DFT results

interstitial carbon beneath the stepped Rh(211) surface, 1.4 C atoms/nm², lowest-energy site within 2.15 Å below the surface
functional: rev-vdW-DF2
lowest of the three C normal-mode frequencies in a rigid host: 498 cm⁻¹
frequency ν of the second stiffest of the three localized C modes with the host held fixed: 540 cm⁻¹
vibrational wavenumber of C in the frozen host (highest of its three modes): 550 cm⁻¹